triclinic K2Mn3O7(1-10) (P-1)
functional: DFT-r2SCAN
ionization potential: 1.81 eV

chalcopyrite lithium indium diselenide(110)
functional: DFT-r2SCAN
ionization potential: 6.22 eV